| Compound | Case | Theory | Remark | Isotropic hyperfine constant A<sub>iso</sub> of ¹H [MHz] | ¹H HFCC (smallest-magnitude principal component) [MHz] | ¹H hyperfine coupling tensor principal component (intermediate in magnitude) [MHz] | ¹H hyperfine interaction along the principal axis of strongest coupling [MHz] |
|---|---|---|---|---|---|---|---|
| amorphous InGaZnO<sub>4</sub> quenched at 3 K/ps | H atom (neighbours Ga at 1.61 Å (which has 3 O), In at 2.02 Å (4 O); nearest O at 2.40 and 2.51 Å) at an O vacancy with one H 4.1 Å away (charge 0; as H on metal; the missing O was bonded to 1 In, 1 Ga and 1 Zn; the metals nearest to the vacant site are In at 2.2 Å, Zn at 2.3 Å, In at 2.5 Å, Zn at 2.5 Å and Zn at 3.2 Å) | r2SCAN meta-GGA | not checked against measurements; a learned potential made the glass; the structure isn't a minimum in HSE06; it may ionize in a larger cell; this form is never the stable one in HSE06 | 14.6 | 13.5 | 14.0 | 16.4 |